compound; space group; system; functional; result
monoclinic TaNbPt2S6Se2; Cm; -1.5% biaxial strain in the (001) plane; r²SCAN+D3(BJ); cell volume per atom 19.1 Å³/atom
VTiWSi6; P2; -; PBEsol; "density of states N(E) averaged over approximately E_F ± 0.2 eV 0.414 states/eV per atom; shear modulus (VRH average) 154.7 GPa; VRH-averaged elastic modulus E 365.2 GPa; Poisson's ratio (Voigt–Reuss–Hill average) 0.181; longitudinal wave speed c_L in a polycrystal 7.925 km/s; S-wave velocity of the polycrystalline material 4.947 km/s"
triclinic As4SO3; P1; -; rVV10; bulk modulus B_0 26 GPa
cubic Ra2YMoO6; Fm-3m; -; r²SCAN-L; density of states N(E) averaged over approximately E_F ± 0.2 eV 0.414 states/eV per atom